compound, space group, case, expt., functional, remark, result
rhombohedral Au1 Ba2 Cl1 O2, "R-3m, No. 166", "(11-20) biaxial strain, ε = +2%", -, PBEsol, -, ε(0) 9.7
tetragonal In, "I4/mmm, No. 139", under uniaxial strain of +0.8% in the [110] direction, "unstrained In (I4/mmm): band gap 0 eV (a metal, no gap)", r²SCAN+SOC, -, calculated bandgap 0.00 eV
monoclinic Al2 Ca3 Ga1 O14 Si2 Ta1, "C2, No. 5", -, -, LDA, doubtful: it includes the strain energy of another functional's geometry, ΔE_mix vs. P321 Ca3Ga3Si2TaO14 and P321 Ca3Al3Si2TaO14 0.425 meV per atom
orthorhombic Cd1 Mg1 Te2, "Pmm2, No. 25", -, -, MACE-MPA-0 (machine-learned potential), without LO-TO splitting, highest Γ-point phonon frequency 245 cm^-1